DFT results

With PET-MAD-S 1.6 (machine-learned potential), we obtain for simple cubic Bi (Pm-3m) a Hill shear modulus of 23.24 GPa, a polycrystalline Young's modulus (Hill) of 59.81 GPa, a C<sub>11</sub> of 119.5 GPa, a C<sub>12</sub> of 10.27 GPa and a C<sub>44</sub> of 12.00 GPa. In experiments on Bi (A7, R-3m), the shear modulus is 12.75 GPa (298 K). In experiments on Bi (R-3m), the Young's modulus is 32 GPa (in tension).